Q: What does r2SCAN+D3(BJ) give for BiSbSeTe2 (space group C2/m) (+0.8% biaxial strain in the (100) plane)?
A: The volume is 32 Å³/atom.